Computed values

[DFT-r2SCAN] MgPd2Sn2 in P-3m1: width of the hyperbolic range of photon energy = 0.00 eV, chroma C* = 4, lightness L* = 79, redness a* = -2, yellowness b* = -4, least plasma energy over polarisations = 4.30 eV
[DFT-r2SCAN] PdPt8 in I4/mmm: width of the hyperbolic range of photon energy = 0.00 eV, chroma C* = 4, lightness L* = 90, redness a* = -1, yellowness b* = 4, least plasma energy over polarisations = 7.68 eV
[DFT-r2SCAN] La3IrSn in Pnma: width of the hyperbolic range of photon energy = 0.00 eV, chroma C* = 6, lightness L* = 75, redness a* = 3, yellowness b* = 5, least plasma energy over polarisations = 1.02 eV
[DFT-r2SCAN] ThMn2Ge2 in I4/mmm: width of the hyperbolic range of photon energy = 0.00 eV, chroma C* = 4, lightness L* = 76.4, redness a* = -1, yellowness b* = 4, least plasma energy over polarisations = 1.98 eV
[DFT-r2SCAN] Hf2Ta2C3 in C2/m: width of the hyperbolic range of photon energy = 0.00 eV, chroma C* = 4, lightness L* = 73, redness a* = 1, yellowness b* = 4.3, least plasma energy over polarisations = 3.44 eV
[DFT-r2SCAN] Co2MnAl in Fm-3m: width of the hyperbolic range of photon energy = 0.00 eV, chroma C* = 8, lightness L* = 74, redness a* = 0.00, yellowness b* = -8, least plasma energy over polarisations = 2.32 eV
[DFT-r2SCAN] Ca7Bi3O2 in Cmmm: width of the hyperbolic range of photon energy = 0.00 eV, chroma C* = 4, lightness L* = 64, redness a* = -2, yellowness b* = -3, least plasma energy over polarisations = 0.81 eV
[DFT-r2SCAN] Ta2C in Pbcn: width of the hyperbolic range of photon energy = 0.00 eV, chroma C* = 3, lightness L* = 75, redness a* = 2, yellowness b* = 2, least plasma energy over polarisations = 2.45 eV
[DFT-r2SCAN] Pu2ZnGa3 in P6/mmm: width of the hyperbolic range of photon energy = 0.00 eV, chroma C* = 2, lightness L* = 75, redness a* = 1, yellowness b* = -2, least plasma energy over polarisations = 2.51 eV
[DFT-r2SCAN] ZrMoAl in Amm2: width of the hyperbolic range of photon energy = 0.00 eV, chroma C* = 2, lightness L* = 81, redness a* = 2, yellowness b* = 2, least plasma energy over polarisations = 2.18 eV
[DFT-r2SCAN] Pd5Se4 in P21/c: width of the hyperbolic range of photon energy = 0.00 eV, chroma C* = 8, lightness L* = 80, redness a* = 1, yellowness b* = 8, least plasma energy over polarisations = 2.53 eV
[r²SCAN+rVV10] Ni2BiTe in P-6m2: width of the hyperbolic range of photon energy = 0.00 eV, chroma C* = 11, lightness L* = 80, redness a* = 5, yellowness b* = 10, least plasma energy over polarisations = 4.66 eV
[DFT-r2SCAN] PrPd2Ga in Pnma: width of the hyperbolic range of photon energy = 0.00 eV, chroma C* = 1, lightness L* = 78, redness a* = -1, yellowness b* = 1, least plasma energy over polarisations = 2.76 eV
[r²SCAN+rVV10] Bi2Ga2Se5 in P-3m1: width of the hyperbolic range of photon energy = 0.00 eV, chroma C* = 5, lightness L* = 78, redness a* = -4, yellowness b* = 3, share of sunlight that a flat surface absorbs = 52 %
[DFT-r2SCAN] NaCl-type ErAs: width of the hyperbolic range of photon energy = 0.00 eV, chroma C* = 2, lightness L* = 66, redness a* = 2, yellowness b* = 1, least plasma energy over polarisations = 2.03 eV
[DFT-r2SCAN] PtGe2 in Pnnm: width of the hyperbolic range of photon energy = 0.12 eV, chroma C* = 6, lightness L* = 72, redness a* = 0.00, yellowness b* = -6, least plasma energy over polarisations = 3.85 eV